{"formula": "Fe5Co3", "sg": "R32", "xc": "GGA-PBEsol", "E_f [eV per atom]": 0.06}
{"formula": "Mg2CoZn2Cd", "sg": "C2/m", "xc": "HSE", "E_f [eV per atom]": -0.10}
{"formula": "LiGaO2", "sg": "R-3m", "xc": "HSE", "E_f [eV per atom]": -1.90}
{"formula": "NbSi4C5", "sg": "P3m1", "xc": "r²SCAN", "E_f [eV per atom]": -0.17}
{"formula": "HfIrGa", "sg": "F-43m", "xc": "GGA-PBEsol", "E_f [eV per atom]": -0.60}
{"formula": "NaTlTe2", "sg": "R-3m", "xc": "revTPSS", "remark": "doubtful: it includes the strain energy of another functional's geometry", "E_f [eV per atom]": -0.35}
{"formula": "Ru7Al", "sg": "Fm-3m", "xc": "HSE", "remark": "doubtful: it includes the strain energy of another functional's geometry", "E_f [eV per atom]": 0.05}
{"formula": "Pt8AgAu", "sg": "P2/m", "xc": "BEEF-vdW", "E_f [eV per atom]": 0.01}
{"formula": "Ti2CuAl9", "sg": "P-3m1", "xc": "PET-OMat-S (machine-learned potential)", "E_f [eV per atom]": -0.25}
{"formula": "ZrMoSe3Te", "sg": "P3m1", "xc": "TM", "remark": "doubtful: it includes the strain energy of another functional's geometry", "E_f [eV per atom]": -0.79}
{"formula": "Ni5Sn", "sg": "C2/m", "xc": "r²SCAN", "E_f [eV per atom]": -0.02}
{"formula": "Mo3SnS7Te", "sg": "P3m1", "xc": "HSE06+D3(BJ)", "E_f [eV per atom]": -0.69}
{"formula": "ZrPdIn5", "sg": "P4/mmm", "xc": "GGA-PBEsol", "E_f [eV per atom]": -0.30}
{"formula": "GaBr2", "sg": "C2/m", "xc": "PET-OMat-S+D3(BJ) (machine-learned potential)", "E_f [eV per atom]": -0.99}
{"formula": "Bi3SbO4F4", "sg": "Cm", "xc": "rev-vdW-DF2", "remark": "doubtful: it includes the strain energy of another functional's geometry", "E_f [eV per atom]": -1.98}
{"formula": "YAlF6", "sg": "Fm-3m", "xc": "DFT-LDA", "E_f [eV per atom]": -4.06}
{"formula": "LuInP2O8", "sg": "I-4m2", "xc": "GGA-PBEsol", "E_f [eV per atom]": -2.59}
{"formula": "Li2Sr2PSb", "sg": "P-6m2", "xc": "PET-OMat-S (machine-learned potential)", "E_f [eV per atom]": -0.93}
{"formula": "Na2Ca2AsP", "sg": "P-4m2", "xc": "DFT-LDA", "remark": "doubtful: it includes the strain energy of another functional's geometry", "E_f [eV per atom]": -0.87}
{"formula": "Sr6S5Te", "sg": "C2/m", "xc": "GGA-PBEsol", "E_f [eV per atom]": -2.10}
{"formula": "TaCu3", "sg": "Pm-3m", "xc": "RPA@r2SCAN", "E_f [eV per atom]": 0.37}
{"formula": "Au2GeSSe2", "sg": "Cmc21", "xc": "HSE", "remark": "doubtful: it relaxed to a cell whose proportions differ from the given one's by over 8%", "E_f [eV per atom]": -0.21}
{"formula": "Ca3W2O9", "sg": "R-3m", "xc": "GGA-PBEsol", "E_f [eV per atom]": -2.68}
{"formula": "TiPtCuZn", "sg": "I-4m2", "xc": "r²SCAN", "E_f [eV per atom]": -0.55}
{"formula": "Ta2O5", "sg": "Pbam", "xc": "DFT-LDA", "E_f [eV per atom]": -3.05, "experiment": "Ta2O5 (β, orthorhombic): formation enthalpy = -2047.3 kJ/mol"}
{"formula": "Ti2Bi5Se12", "sg": "C2/m", "xc": "r²SCAN", "E_f [eV per atom]": -0.59}
{"formula": "NaHgSbS4", "sg": "I-4", "xc": "GGA-PBEsol", "E_f [eV per atom]": -0.33}
{"formula": "In2Te3", "sg": "P21/m", "xc": "rev-vdW-DF2", "remark": "doubtful: it includes the strain energy of another functional's geometry", "E_f [eV per atom]": -0.23, "experiment": "In2Te3 (ZnS type, F-43m): formation enthalpy = -199 kJ/mol (298 K)"}
{"formula": "SnSi5", "sg": "Imm2", "xc": "r²SCAN", "E_f [eV per atom]": 0.08}
{"formula": "Sc2TiPt3", "sg": "Immm", "xc": "SevenNet-l3i5 (machine-learned potential)", "E_f [eV per atom]": -1.17}
{"formula": "K2TiWN4", "sg": "I-4", "xc": "DFT-LDA", "remark": "doubtful: it includes the strain energy of another functional's geometry", "E_f [eV per atom]": -1.05}
{"formula": "HfZr2SSe5", "sg": "P3m1", "xc": "r2SCAN+D3(BJ)", "E_f [eV per atom]": -1.62}